Simulation summary

* Co (P63/mmc, No. 194), (10-12) slab, miscut from (10-11), no reconstruction, short first interlayer spacing on the terrace, lowest-energy step-edge termination (PBEsol), minimum coordination number 7 at Co: RPBE on rescaled PBEsol geometries (remark: not checked against measurements) electron work function 4.27 eV; vs measured: Co (hcp, P63/mmc): work function = 5 eV